First-principles data

Crystal, Symmetry, System, Functional, Result
orthorhombic ordered Sn₀.₅Ge₀.₅Te₀.₅Se₀.₅, "Pmn2₁, no. 31", "temperature: 900, bands: hse06, carriers: holes, doping: 19", "AMSET without the carriers' screening of phonons (r2SCAN's bands fitted to HSE06's, with spin-orbit coupling)", "fraction of hole scattering due to polar phonons in the pure crystal at 900 K 88 %; inverse hole lifetime due to polar phonons in the impurity-free crystal at 900 K 110.5 per ps; electrical conductivity σ computed with AMSET for 10¹⁹ cm⁻³ hole doping at 900 K 47 S/cm; p-type Seebeck coefficient S (10¹⁹ cm⁻³, 900 K, AMSET) 379 μV/K"
monoclinic Au3 Bi1 La3 Sb3, "C2, no. 5", -, "AMSET without the carriers' screening of phonons (r2SCAN's bands fitted to HSE06's, with spin-orbit coupling)", "fraction of hole scattering due to polar phonons in the pure crystal at 900 K 95 %; AMSET peak σS² along the most favorable axis divided by σS² along the least favorable axis at equal p-type doping and 900 K 1.0; (S²σ)_max for hole doping along the highest-PF axis (AMSET, T = 900 K) 32.7 μW/(cm K²); electrical conductivity σ computed with AMSET for 10¹⁹ cm⁻³ hole doping at 900 K 36 S/cm; μh (p = 10¹⁹ cm⁻³, 900 K, AMSET) 17 cm2/V·s"
tetragonal K1 Mg1 Sb1, "P4/nmm, no. 129", -, "AMSET without the carriers' screening of phonons (r2SCAN's bands fitted to HSE06's, with spin-orbit coupling)", "fraction of hole scattering due to polar phonons in the pure crystal at 900 K 95 %; AMSET peak σS² along the most favorable axis divided by σS² along the least favorable axis at equal p-type doping and 900 K 13.4; (S²σ)_max for hole doping along the highest-PF axis (AMSET, T = 900 K) 9.4 μW/(cm K²); electrical conductivity σ computed with AMSET for 10¹⁹ cm⁻³ hole doping at 900 K 8 S/cm; μh (p = 10¹⁹ cm⁻³, 900 K, AMSET) 5 cm2/V·s"
InS, Pnnm, -, "AMSET without the carriers' screening of phonons (r2SCAN's bands fitted to HSE06's, with spin-orbit coupling)", "fraction of hole scattering due to polar phonons in the pure crystal at 900 K 93 %; AMSET peak σS² along the most favorable axis divided by σS² along the least favorable axis at equal p-type doping and 900 K 1.8; (S²σ)_max for hole doping along the highest-PF axis (AMSET, T = 900 K) 8.5 μW/(cm K²); electrical conductivity σ computed with AMSET for 10¹⁹ cm⁻³ hole doping at 900 K 11 S/cm; μh (p = 10¹⁹ cm⁻³, 900 K, AMSET) 7 cm2/V·s"
orthorhombic Cu2 O3 Si1, "Cmc2₁, no. 36", -, "AMSET without the carriers' screening of phonons (r2SCAN's bands fitted to HSE06's, with spin-orbit coupling)", "fraction of hole scattering due to polar phonons in the pure crystal at 900 K 94 %; AMSET peak σS² along the most favorable axis divided by σS² along the least favorable axis at equal p-type doping and 900 K 8.9; (S²σ)_max for hole doping along the highest-PF axis (AMSET, T = 900 K) 8.5 μW/(cm K²); electrical conductivity σ computed with AMSET for 10¹⁹ cm⁻³ hole doping at 900 K 1 S/cm; μh (p = 10¹⁹ cm⁻³, 900 K, AMSET) 1 cm2/V·s"
cubic ordered Ga₀.₂₅Al₀.₇₅As, "P-43m, no. 215", -, "AMSET without the carriers' screening of phonons (r2SCAN's bands fitted to HSE06's, with spin-orbit coupling)", "fraction of hole scattering due to polar phonons in the pure crystal at 900 K 85 %; AMSET peak σS² along the most favorable axis divided by σS² along the least favorable axis at equal p-type doping and 900 K 1.0; (S²σ)_max for hole doping along the highest-PF axis (AMSET, T = 900 K) 49.7 μW/(cm K²); electrical conductivity σ computed with AMSET for 10¹⁹ cm⁻³ hole doping at 900 K 44 S/cm; μh (p = 10¹⁹ cm⁻³, 900 K, AMSET) 27 cm2/V·s"